Computed values

| Crystal | Case | Theory | Remark | Vertical -2-to--1 level measured from the valence band maximum of 4H-SiC [eV] | E<sub>relax</sub> after vertical transition (-2 → -1) [eV] | Mass-weighted atomic displacement on charge capture or emission, ΔQ (-1/-2) [amu^½ Å] |
|---|---|---|---|---|---|---|
| near-interface O vacancy in SiO<sub>2</sub>/4H-SiC(11-20) | layer: amorphous SiO<sub>2</sub>, distance from interface 2: 1.7 Å, bonded atoms: 2 Si | hybrid DFT (HSE06) | one site in one model; one charge is only metastable; the carrier is trapped on other atoms nearby; the defect moves or rebonds away from this site; this method missed its lab check; includes rebonding | 2.83 | 0.90 | 3.8 |